Compound & Space group & Functional & Density of states at the Fermi energy [per eV per atom] \\
\hline
CaCuSi$_2$ & P2$_1$/m & r2SCAN & 0.18 \\
MgRuCuZn & Pmmm & r2SCAN & 0.40 \\
La8RhIr3Au3 & R-3m & r2SCAN & 0.46 \\
ordered In$_{0.75}$Ga$_{0.25}$Te & I-42m & r2SCAN+rVV10 & 0.032 \\
Nb2MoSe4S2 & R3m & r2SCAN+rVV10 & 0.057 \\
Ca2Pd6SiP & Pmmn & r2SCAN & 0.36 \\
Zr$_3$AuAl$_3$ & Cmcm & r2SCAN & 0.54 \\
Pt$_4$Cu$_3$Si & I4/mmm & r2SCAN & 0.33 \\